## hexagonal RbTe (P-62m)
r2SCAN meta-GGA results
density: 3.66 g/cm³
energy above competing phases: -18 meV/atom
cohesive energy: 2.53 eV/atom

## monoclinic CuRbH2 (C2/c)
r2SCAN meta-GGA results
density: 3.60 g/cm³
energy above competing phases: -62 meV/atom
cohesive energy: 2.52 eV/atom

## orthorhombic Cs2SiI4 (Fmm2)
r2SCAN+rVV10 results
density: 4.20 g/cm³
cohesive energy: 2.81 eV/atom

## monoclinic CeLi2Br2Cl4 (C2/m), spin-unpolarized
r2SCAN+rVV10 results
density: 3.42 g/cm³
cohesive energy: 3.80 eV/atom

## cubic CoTiLiSi (F-43m)
r2SCAN+rVV10 results
density: 5.12 g/cm³
energy above competing phases: -12 meV/atom
cohesive energy: 4.68 eV/atom

## CsWO2F3 (Ima2)
r2SCAN meta-GGA results
density: 5.29 g/cm³
cohesive energy: 5.24 eV/atom

## Ca8Si19O40F12 (P1)
r2SCAN meta-GGA results
density: 2.62 g/cm³
energy above competing phases: 49 meV/atom
cohesive energy: 6.19 eV/atom

## monoclinic TeSeO4 (P2_1)
r2SCAN+rVV10 results
density: 5.32 g/cm³
cohesive energy: 3.67 eV/atom
experimental value: TeSeO4 (Cc): density = 4.927 g/cm³ (X-ray diffraction)

## monoclinic dichromium trisulfide (Cr2S3) (C2/m)
r2SCAN+rVV10 results
density: 3.83 g/cm³
energy above competing phases: 42 meV/atom
cohesive energy: 4.36 eV/atom
experimental value: Cr2S3 (phase not stated): density = 3.77 g/cm³ (292 K), cohesive energy = 4.05 eV per atom (heats of formation)

## monoclinic TaNaTe2 (P2_1/m)
r2SCAN+rVV10 results
density: 7.65 g/cm³
cohesive energy: 4.25 eV/atom
states at Fermi level: 0.222 per eV per atom

## hexagonal RhThH5 (P-6m2)
r2SCAN meta-GGA results
density: 9.39 g/cm³
cohesive energy: 3.57 eV/atom
states at Fermi level: 0.20 per eV per atom

## rhombohedral cadmium phosphorus triselenide (Cd2P2Se6) (R-3)
r2SCAN+rVV10 results
density: 5.09 g/cm³
energy above competing phases: -88 meV/atom
cohesive energy: 3.01 eV/atom
experimental value: density = 5.12 g/cm³ (rhombohedral, experimental density)

## tetragonal Co2ScB2C (I4/mmm)
r2SCAN meta-GGA results
density: 5.46 g/cm³
energy above competing phases: 52 meV/atom
cohesive energy: 6.00 eV/atom
states at Fermi level: 0.34 per eV per atom

## orthorhombic tellurium(VI) oxide (TeO3) (Pnma)
r2SCAN meta-GGA results
density: 6.18 g/cm³
energy above competing phases: 17 meV/atom
cohesive energy: 3.61 eV/atom
experimental value: TeO3 (amorphous, α): density = 5.075 g/cm³ (289 K)

## tetragonal AlCuGeSiAs4 (I-4)
r2SCAN meta-GGA results
density: 4.72 g/cm³
energy above competing phases: 2 meV/atom
cohesive energy: 3.66 eV/atom

## trigonal cadmium(II) sulfide (CdS) (P3m1)
optB86b-vdW results
density: 4.81 g/cm³
experimental value: CdS (wurtzite, P63mc): density = 4.84 g/cm³

## TlAsTe2 (Cc)
r2SCAN meta-GGA results
density: 6.29 g/cm³
energy above competing phases: 18 meV/atom
cohesive energy: 2.50 eV/atom

## tetragonal dihydrogen monoxide (H2O) (I4_1/amd)
r2SCAN+rVV10 results
density: 1.64 g/cm³
energy above competing phases: -344 meV/atom
cohesive energy: 3.57 eV/atom
experimental value: density = 1.5 g/cm³ (ice VIII, 98 K, quenched, metastable at 1 atm, X-ray diffraction); H2O (hexagonal, P63/mmc): cohesive energy = 3.3365 eV per atom (0 K)

## Ti2NiN (Cmcm)
r2SCAN meta-GGA results
density: 6.03 g/cm³
energy above competing phases: 81 meV/atom
cohesive energy: 5.85 eV/atom
states at Fermi level: 0.81 per eV per atom

## Rb2HgF4 (I4/mmm)
r2SCAN meta-GGA results
density: 5.15 g/cm³
energy above competing phases: 6 meV/atom
cohesive energy: 3.16 eV/atom

## PbTh2N2 (I4/mmm)
r2SCAN meta-GGA results
density: 9.71 g/cm³
cohesive energy: 6.41 eV/atom
states at Fermi level: 0.458 per eV per atom

## triclinic SrBa2OI4 (P-1)
r2SCAN meta-GGA results
density: 4.72 g/cm³
energy above competing phases: 54 meV/atom
cohesive energy: 3.99 eV/atom

## orthorhombic SbAsO3 (Pnma), spin-unpolarized
r2SCAN+rVV10 results
density: 4.62 g/cm³
cohesive energy: 4.17 eV/atom

## orthorhombic Al3Zn2Sb3Se2 (Imm2)
r2SCAN+rVV10 results
density: 4.62 g/cm³
energy above competing phases: 22 meV/atom
cohesive energy: 3.29 eV/atom

## CsAs (P212121)
r2SCAN+rVV10 results
density: 4.59 g/cm³
energy above competing phases: -10 meV/atom
cohesive energy: 2.54 eV/atom

## rhombohedral CICl3 (R3m)
rev-vdW-DF2 results
density: 2.64 g/cm³
energy above competing phases: 234 meV/atom

## monoclinic In2TlCl3 (C2/m)
vdW-DF-cx results
density: 5.24 g/cm³

## trigonal ThLi2Cl6 (P-31m)
r2SCAN+U results
density: 3.48 g/cm³
energy above competing phases: 27 meV/atom

## tetragonal SnBa3N (P4/mmm)
r2SCAN meta-GGA results
density: 5.32 g/cm³
cohesive energy: 3.52 eV/atom
states at Fermi level: 0.673 per eV per atom

## cubic AlSr3N (Pm-3m)
r2SCAN meta-GGA results
density: 3.47 g/cm³
energy above competing phases: 255 meV/atom
cohesive energy: 3.15 eV/atom
states at Fermi level: 1.03 per eV per atom

## tetragonal RhThGe3 (I4mm)
r2SCAN meta-GGA results
density: 9.46 g/cm³
energy above competing phases: 26 meV/atom
cohesive energy: 5.29 eV/atom
states at Fermi level: 0.29 per eV per atom

## tetragonal Pt2B (P4/mmm), spin-unpolarized
r2SCAN meta-GGA results
density: 16.62 g/cm³
cohesive energy: 5.75 eV/atom
states at Fermi level: 0.421 per eV per atom